According to GGA-PBEsol, Sc6Fe3Zn3B2C [C2/m] has a net magnetic moment μ of 0.01 μB per atom.
At the SevenNet-0 (machine-learned potential) level, Ca2MgRh2 [P4/mbm] shows an elastic stiffness coefficient c44 of 20.50 GPa, a ν (Hill average) of 0.392, a longitudinal acoustic velocity (polycrystalline average) of 4.209 km s⁻¹, an isotropic aggregate VS of 1.775 km s⁻¹ and a Debye temperature from elastic constants of 213.4 K.
At the r2SCAN meta-GGA level, the (010) surface of Al5NP3As [Imm2] (3.8 Å film) shows a conduction band minimum below the vacuum level of 3.81 eV.
At the HSE06 hybrid DFT level, Cd substituting for Co in Co3Si [P63/mmc] (1 in 18) (remark: doubtful: it includes the strain energy of another functional's geometry) shows a substitution energy E_sub of 1.89 eV.
According to PET-OMAD-S (machine-learned potential), Cd2Ga8Sb8TeS [Pm] has a volume of 28.6 A^3/atom.
According to HSE06 hybrid DFT, the (100) surface of Cu2AlBS4 [I-4] (5.1 Å film) (remark: doubtful: the cells may differ in a second way, such as a distortion that only some of them made, so their differences needn't come from the stated change) has a calculated minimum direct energy gap of 2.701 eV.
According to HSE06 hybrid DFT, a (0 0 1) slab of Rb2CuCl2Br2 [Cmce] (slab thickness = 10.7 Å) has a net magnetic moment μ of 0.14 μB per atom.
According to GGA-PBEsol, Mg2RuGa [P63/mmc] has an electronic DOS in a window of about ±0.2 eV centered on the Fermi energy of 0.513 states/eV per atom, a GH of 38.24 GPa, a VRH Young's modulus of 100.8 GPa, an elastic stiffness coefficient c11 of 164.4 GPa, an elastic stiffness coefficient c12 of 96.69 GPa and an elastic stiffness coefficient c13 of 57.21 GPa.
At the r²SCAN+rVV10 level, an ultrathin sheet of MnSeF [P3m1] (thickness 1 layer) shows an electronic DOS in a window of about ±0.2 eV centered on the Fermi energy of 0.310 states/eV per atom, a spin polarisation near the Fermi level of 99.99 % and a largest on-site spin moment of 3.993 Bohr magnetons.
At the r2SCAN meta-GGA level, the (010) surface of Ti2WMoC4 [C2/m] (6.1 Å film) shows a surface energy σ of 3.13 J/m2.
According to HSE06 hybrid DFT, Ti3V [Cmcm] has an electronic DOS in a window of about ±0.2 eV centered on the Fermi energy of 0.685 states/eV per atom.
At the r2SCAN meta-GGA level, a silicon dopant on a tin site in Rh2In2Sn [P4/mbm] (1 out of 6) shows a lattice parameter a of 6.884 Å, a lattice constant c of 3.912 Å, a ⟨dNN⟩ (dopant site, 4-fold coordination) of 2.360 Å and a per-atom volume change ΔV/V0 of -0.732 %.
According to EAM (force field), a (1 0 0) slab of FeCoPt2 [I4/mmm] (slab thickness = 3.8 Å) has a surface energy σ of 2.71 J/m2.
According to r2SCAN meta-GGA, a neutral tantalum-on-molybdenum antisite (site 2 of 2) in VMo2TaS8 [P3m1] (36-atom simulation cell) (remark: doubtful) has an electronic DOS in a window of about ±0.4 eV centered on the Fermi energy of 0.320 states/eV per atom, a spin polarisation near the Fermi level of -9.98 % and a net magnetic moment of the simulation cell (spin only) of 3.045 Bohr magnetons.
According to HSE06 hybrid DFT, a gadolinium dopant on an yttrium site in Y2ScIn3Se6 [C2/m] (1 out of 6) has a substitution energy E_sub of 0.22 eV.
At the PET-OMat-S (machine-learned potential) level, HfCo4Ge6 [I-42m] shows an enthalpy of formation of -0.28 eV per atom.